Q: What does r²SCAN give for the coherent twin boundary on (111) in GaAs [F-43m] (a rotation twin, under 2% compressive biaxial strain in the plane) (remark: not checked against measurements)?
A: The fault energy per unit area is 17.8 mJ/m².

Q: What does HSE06 + transition-state theory with a kT/h prefactor give for a Ge DB backed by three Ge atoms near the Ge(001)/SiO₂ interface (0.7 Å into the Ge from interface 1, total charge 0, reaction: Ge• + HF → Ge-F + H) (remark: one path at one site in one model; the released atom ends up bonded, not free; an end point may not be fully relaxed; not checked against measurements)?
A: The log10 kf (kf in s⁻¹, ZPE-corrected) at 125 °C is -8.1, the log10 kf (kf in s⁻¹, ZPE-corrected) at 400 °C is 0.7, the log10 k_−1 (k_−1 in s⁻¹, reverse step, ZPE-corrected) at 125 °C is -0.8 and the log10 k_−1 (k_−1 in s⁻¹, reverse step, ZPE-corrected) at 400 °C is 5.1.

Q: What does HISS + one-dimensional multiphonon theory with HSE06 coupling give for Ga on Si's site next to Pt on Si's site in diamond cubic Si [Fd-3m] (net spin 1 μB at charge 0 and 0 μB at charge -1) (remark: the spin is unsure; from an extrapolated curve; such values missed their lab check badly, and real capture can be far faster)?
A: The σn(T = 300 K) for direct multiphonon capture of an electron at a defect of charge 0 is 2.1e-17 cm².

Q: What does rev-vdW-DF2//r2SCAN+rVV10 give for the reaction ZrH2* + F* + SiH4(g) → ZrH3* + SiH3F(g) at a top Zr atom (originally bonded to already come out onto the surface, 6.4 Å from its site, and has 6 F) on F-terminated m-ZrO₂(1̄11) (18.0 F nm⁻²) (in a rebuilt form of the surface, 1.33 nm² cell) (remark: not checked against measurements; includes a rearrangement of the surface; the surface has many rebuilt forms, and lower ones may exist; the surface is metastable, as it has a lower form)?
A: The reaction energy of the ligand uptake step is 0.52 eV.